Calculated properties

crystal  symmetry  theory  formation energy from the elements [eV atom⁻¹]
spinel LiCrGeO₄  #74  r2SCAN  -2.20